According to DFT-HSE06, ZrTl6 [Fm-3m] (on the lattice of ZrIn6) (remark: doubtful) has a density of states within about 0.2 eV of the Fermi level of 0.452 states/eV per atom.